At the r2SCAN+rVV10 level, Li2AgYBr6 (space group C2) shows an average QTAIM atomic volume of Li of 3.9 Å^3, an average QTAIM atomic volume of Ag of 19.7 Å^3, an average QTAIM atomic volume of Y of 14.6 Å^3 and an average QTAIM atomic volume of Br of 36.9 Å^3. At the r2SCAN level, Cr2Pd4Au3 (space group No. 12) shows an average QTAIM atomic volume of Cr of 10.9 Å^3, an average QTAIM atomic volume of Pd of 16.2 Å^3 and an average QTAIM atomic volume of Au of 18.3 Å^3. At the r2SCAN level, Ba2CrNbS6 (space group C2/m) shows an average QTAIM atomic volume of Ba of 26.1 Å^3, an average QTAIM atomic volume of Cr of 9.4 Å^3, an average QTAIM atomic volume of Nb of 11.7 Å^3 and an average QTAIM atomic volume of S of 26.2 Å^3. According to r2SCAN, Sr4PdZn (space group No. 15) has an average QTAIM atomic volume of Sr of 29.3 Å^3, an average QTAIM atomic volume of Pd of 56.0 Å^3 and an average QTAIM atomic volume of Zn of 48.8 Å^3. According to r2SCAN, CaAg (space group No. 221) has an average QTAIM atomic volume of Ca of 15.1 Å^3 and an average QTAIM atomic volume of Ag of 35.0 Å^3. According to r2SCAN, Mg4Ag4Ga3 (space group No. 12) has an average QTAIM atomic volume of Mg of 6.6 Å^3, an average QTAIM atomic volume of Ag of 24.0 Å^3 and an average QTAIM atomic volume of Ga of 24.9 Å^3. At the r2SCAN+rVV10 level, CsAgLaBr5 (space group C2/c) shows an average QTAIM atomic volume of Cs of 39.8 Å^3, an average QTAIM atomic volume of Ag of 25.3 Å^3, an average QTAIM atomic volume of La of 21.8 Å^3 and an average QTAIM atomic volume of Br of 42.5 Å^3. According to r2SCAN, Mg3TcH7 (space group No. 194) has an average QTAIM atomic volume of Mg of 6.0 Å^3, an average QTAIM atomic volume of Tc of 18.7 Å^3 and an average QTAIM atomic volume of H of 9.7 Å^3. According to r2SCAN+rVV10, Ni3PdSe8 (space group No. 12) has an average QTAIM atomic volume of Ni of 10.3 Å^3, an average QTAIM atomic volume of Pd of 15.1 Å^3 and an average QTAIM atomic volume of Se of 24.1 Å^3. According to r2SCAN+rVV10, C12H11ClN4O (space group No. 2) has an average QTAIM atomic volume of C of 9.4 Å^3, an average QTAIM atomic volume of H of 5.7 Å^3, an average QTAIM atomic volume of O of 17.8 Å^3, an average QTAIM atomic volume of N of 13.8 Å^3 and an average QTAIM atomic volume of Cl of 28.5 Å^3. According to r2SCAN+U, Cu2GaF6 (space group Pnnm) has an average QTAIM atomic volume of Cu of 10.9 Å^3, an average QTAIM atomic volume of Ga of 6.5 Å^3 and an average QTAIM atomic volume of F of 13.9 Å^3. At the r2SCAN level, Ti4AlC2P (space group No. 187) shows an average QTAIM atomic volume of Ti of 9.4 Å^3, an average QTAIM atomic volume of Al of 23.1 Å^3, an average QTAIM atomic volume of C of 13.3 Å^3 and an average QTAIM atomic volume of P of 18.9 Å^3.